Computed values

[HSE06] Sr2Zn4InGaGe2 (Amm2, No. 38): DOS within ~0.2 eV of EF = 0.196 states/eV per atom
[HSE06] Ta-Mo-Co compound TaMoCo6 (P-6m2, No. 187) (remark: doubtful: the run may have ended in a false, metastable or unconverged electronic or spin state): DOS within ~0.2 eV of EF = 0.508 states/eV per atom
[optB86b-vdW] ordered GaP0.25Sb0.75 (R3m, No. 160): DOS within ~0.2 eV of EF = 0.045 states/eV per atom
[HSE06] Hf-Co-Sn compound Hf2CoSn3 (Cmmm, No. 65): DOS within ~0.2 eV of EF = 0.501 states/eV per atom